{"formula": "aqueous-phase scission of the silicon–oxygen bond in Si(OSiH₃)(OH)₂-OH (a molecular model for SiO₂) by HF", "case": "associative attack at 1 molar etchant, with 3 more water molecules included explicitly", "xc": "PBE0-D3(BJ)/SMD//B3LYP-D4", "remark": "this method missed its lab check", "maximum Gibbs energy rise from the reactants or any minimum to a later transition state at 25 °C [kJ mol⁻¹]": 56.0, "log10(k_Eyring/s⁻¹) per bond at 25 °C with 1 mol/L etchant": 3.0}
{"formula": "methyl-functionalized amorphous SiO₂ representing SiOCH (Si-CH₃ density 2.8 nm⁻², OH density 1.4 nm⁻²) after the surface reaction O-H* + WF₆ → O-WF₅* + HF", "case": "H2 adsorbed, 1.45 nm² surface unit cell, gas-phase pressure of 10 Pa", "xc": "transition-state theory on rev-vdW-DF2//r²SCAN+rVV10", "remark": "not checked against measurements; one patch of a glass that a learned potential made; the slab may have a lower form", "lg θeq for molecular adsorption at 250 °C, with no reactions considered": -7.1}
{"formula": "isolated Ca⁰–Rb⁰ atom pair", "case": "lowest-lying state found, measured from the free-atom dissociation limit", "xc": "scalar-relativistic ωB97M-V", "remark": "not checked against measurements", "interaction energy at a separation of 0.6 Å [eV]": 773.7, "interaction energy at a separation of 0.7 Å [eV]": 487.9, "interaction energy at a separation of 0.8 Å [eV]": 320.4, "interaction energy at a separation of 0.9 Å [eV]": 213.1, "interaction energy at a separation of 1 Å [eV]": 143.1, "interaction energy at a separation of 1.1 Å [eV]": 99.61}
{"formula": "the gas-phase dissociation P(vinyl)3 → P(vinyl)2 + C2H3", "xc": "PBE0-D3(BJ)//ωB97X-D3(BJ)", "remark": "not checked against measurements", "BDE(0 K) [eV]": 3.01}
{"formula": "SiCl₄ on an a-InGaZnO₄ surface with an OH density of 6.9 nm⁻²", "case": "undissociated, 0.86 molecules/nm²", "xc": "RPA+rSE@PBEsol//r²SCAN+rVV10", "remark": "not checked against measurements; one small patch, and a learned potential made the glass; the surface is metastable, as it has a lower form; at best metastable, as a reacted form is lower in r2SCAN+rVV10", "E_ads (negative for stable adsorption) [eV]": -1.18}
{"formula": "beta-Si₃N₄", "case": "H at an interstitial site next to a C atom occupying a Si lattice site, minimum-energy configuration at every charge state", "xc": "DFT (r2SCAN)", "remark": "not checked against measurements", "P_min (q = -1, EF at VBM), lowest principal value of the elastic dipole tensor Pij (P > 0 for expansion) [eV]": -15.4, "intermediate principal double-force moment of the defect (elastic dipole, positive = expansive), charge -1, Fermi level at the top of the valence band [eV]": -4.6, "P1 in the -1 charge state for EF = Ev (elastic dipole principal values ordered P1 ≥ P2 ≥ P3, positive for dilatation of the crystal) [eV]": 5.1}
{"formula": "polar o-phase (Pca21) ZrO₂ (101) film with 8 layers of metal ions and vacuum on both sides", "case": "polar axis c, with 1 × (O²⁻ added on the positive face and O²⁻ taken off on the negative face) per 37 Å² cell", "xc": "one-shot HSE06 on r²SCAN+rVV10 orbitals and geometries", "remark": "not checked against measurements; includes the effect of the field from its faces' net charge", "slab energy in excess of the bulk crystal divided by the total area of both surfaces [J/m²]": 1.702, "energy measured from that of the bulk P21/c monoclinic structure [meV per cation]": 554.8, "total-energy difference from the pristine slab per charge pair introduced at the surfaces (negative = stabilizing) [eV]": -0.361}
{"formula": "CH₂C(O)CHCO adsorbed on the Cu (111) facet", "xc": "rev-vdW-DF2", "sum of net atomic Bader charges over the adsorbate [e]": -0.44, "Δφ on adsorption at 0.9 nm² per adsorbate [eV]": -0.54, "harmonic ν_max of the adsorbate [1/cm]": 3100}
{"formula": "SiO2 on Si(001) under 1.5% biaxial tension", "case": "O atom (bonded to 2 Si at 1.56 to 1.75 Å with an angle of 161°; 2.3 Å from the defect's centre; 4.9 Å into the amorphous SiO2 from the interface) at interstitial H (charge -1; 5.3 Å into the amorphous SiO2 from the interface) in a stack", "xc": "hybrid DFT (HSE06)", "remark": "one small model of the interface", "IAO-derived net atomic charge q(O) in the ground state [e]": -0.94}
{"formula": "(Zn, Si)-codoped w-AlN with Zn on 8.33% and Si on 8.33% of cation sites", "case": "(0001) film with εxx = εyy = +2% in the film plane, one Al₄₀Zn₄Si₄N₄₈ SQS supercell, all dipoles reversed together via the layered hexagonal structure", "xc": "r²SCAN+rVV10", "average anion displacement during polarization switching, measured against the cations [Å]": 1.122, "path-averaged effective charge of an anion [e]": -3.03}
{"formula": "elementary step CCN* → C2* + N* on the Al-terminated (110) surface of γ-TiAl", "xc": "rev-vdW-DF2", "C-N separation at the saddle point for the dissociating bond [Å]": 1.90, "ν_imag of the transition state (magnitude, slab frozen) [1/cm]": 416, "net charge on the adsorbate at the saddle point (Bader partitioning) [e]": -4.17, "ZPE correction to Ea,fwd [eV]": -0.05}
{"formula": "vacuum-separated HfO₂ (101) slab containing 6 cation planes and constructed from the tetragonal structure (space group P42/nmc)", "case": "indexed on a 3.6 × 3.6 × 5.2 Å cell, bare, doped with 1 Y for Hf and 1 interstitial H per 45 Å² cell, dopants in the outermost cation layer", "xc": "r²SCAN on r²SCAN+rVV10 geometries", "remark": "the same calculation in r2SCAN+rVV10 missed its lab check; the doped film is only metastable; the doped film is only metastable with the dopants in the middle", "Y seg. energy vs. mid-slab position (favourable when negative) [eV per Y]": -2.300}